formula & symmetry & case & theory & remark & result \\
\hline
orthorhombic ordered Hf0.5Ti0.5NiSn & Pmn2_1 & - & PBE & - & transverse acoustic velocity vT in polycrystalline form 2.870 km s⁻¹; elastic Debye temperature θD 359.9 K \\
(010) monoclinic ordered Hf0.5Zr0.5Si surface & P2_1/m & film 5.7 angstroms in thickness & WC & doubtful & density of electronic states g(E) within roughly 0.2 eV on either side of the Fermi level 0.373 states/eV per atom \\